Q: What does r2SCAN meta-GGA give for EuOI [P4/nmm, #129]?
A: The formation enthalpy is -2.48 eV/atom.

Q: What does GGA-PBE give for Cm₂Mo₃Si₄ [P2₁/c, #14]?
A: The formation enthalpy is -0.57 eV/atom.

Q: What does r2SCAN meta-GGA give for U₅Si₃C [P6₃/mcm, #193]?
A: The formation enthalpy is -0.33 eV/atom.

Q: What does r²SCAN+rVV10 give for AgI [I4/mmm]?
A: The formation enthalpy is -0.22 eV/atom.
Experiment gives AgI (phase not stated) a formation enthalpy of -61.84 kJ/mol (298 K).

Task: estimate the r2SCAN meta-GGA result for BeRu₄V₂As [P4/mmm, #123].
Answer: formation enthalpy -0.40 eV/atom

Task: estimate the r2SCAN meta-GGA result for Mo₃HgTe₃ [P6₃/m, #176].
Answer: formation enthalpy -0.21 eV/atom

Task: estimate the r2SCAN meta-GGA result for Ba2FeSnO6 [I4/mmm].
Answer: formation enthalpy -2.30 eV/atom

Q: What does r2SCAN meta-GGA give for AuCu₄Y [F4̄3m, #216]?
A: The formation enthalpy is -0.34 eV/atom.